Calculated properties

bare β-Si3N4(0001), surface Si atom (bonded to 3 N, and to O of the adsorbate; 0.3 Å below the adsorbate-free surface's top heavy atom) beside intact adsorbed Ti(OiPr)4, coverage 0.67 per nm²
functional: r2SCAN on r2SCAN+rVV10 geometries
remark: the surface is metastable, as it has a lower form
Bader charge of Si (ground state): 3.09 e
Bader charge of Si (with the core hole, counting its charge): 3.08 e

hydroxylated α-Al2O3(0001) (15.3 bridging OH/nm²), C atom (in C4H10AlO; bonded to 2 H, C and Al) of the adsorbed product of the step O-AlEt2* + H2O2 → O-AlEt(OEt)* + H2O (earlier: AlEt3 monomer binds at O-H and loses Et as C2H6), 0.73 nm⁻² coverage
functional: PBEsol ΔSCF on r2SCAN+rVV10 geometries
remark: its lab check passed, but had no case like this; the product may have lower forms
core-level C 1s binding energy (from the vacuum level of the adsorbate-free surface, calibrated to one measured line): 287.84 eV

gaseous Ni(dmae)2, name: bis(2-dimethylaminoethoxo)nickel
functional: G0W0@ωB97X-D3(BJ)//ωB97X-D3(BJ)
remark: not checked against measurements
binding energy of occupied level 25 (counted from the highest, with levels of like energy grouped): 23.1 eV
binding energy of occupied level 26 (counted from the highest, with levels of like energy grouped): 23.4 eV
binding energy of occupied level 27 (counted from the highest, with levels of like energy grouped): 28.3 eV
binding energy of occupied level 28 (counted from the highest, with levels of like energy grouped): 29.3 eV

reaction Hf(CH3)2Cp2(g) + 1/2 Si2Cl6(g) + 11/2 H2(g) → HfSi(s) + 6 C2H4(g) + 3 HCl(g)
functional: rev-vdW-DF2
remark: this method missed its lab check, putting depositions too far uphill
electronic reaction energy: 3.73 eV
reaction free energy with each gas at 1 bar (200 °C): 2.09 eV
reaction free energy with each gas at 1 bar (300 °C): 1.65 eV
reaction free energy with each gas at 1 bar (400 °C): 1.23 eV